Simulation summary

formula; space group; system; theory; result
intermetallic Ba5Mg; C2/m, #12; -; PET-OMat-S (machine-learned potential); average volume per atom 56.7 Å^3/atom
RuCo2Ni2Si10 (ruthenium cobalt nickel silicide); R3m, #160; -; HISS; calculated band gap E_g 0.00 eV
Ca3MgZn2N2Bi2; Pm, #6; -; r2SCAN meta-GGA; "reflectivity R(λ = 589 nm) 36.49 %; n at 589 nm 3.925; extinction coefficient at 589 nm 0.683; n at 193 nm 1.344; extinction coefficient at 193 nm 1.910"
intermetallic Pt8Zr; I4/mmm, #139; -; DFT (PBEsol); density of states within about 0.2 eV of the Fermi energy 0.911 states/eV per atom
Pd2VMo2Se10; P-3m1; -; rVV10; average volume per atom 21.5 Å^3/atom
C10H14O4Ni; P-1, #2; -; r2SCAN+rVV10; average volume per atom 8.6 Å^3/atom
2H-WTe2; -; -; rev-vdW-DF2; "lowest photon energy hν with α ≥ 10 μm⁻¹ 1.372 eV; reflectivity R(λ = 589 nm) 47.21 %; n at 589 nm 4.776; extinction coefficient at 589 nm 1.682; n at 193 nm 1.639; extinction coefficient at 193 nm 2.056"
Mg2CdZn4O7 (magnesium cadmium zinc oxide); R3m, #160; uniaxial [0001] strain of -4.5%, laterally clamped; r2SCAN meta-GGA; m_e* 0.24 m_e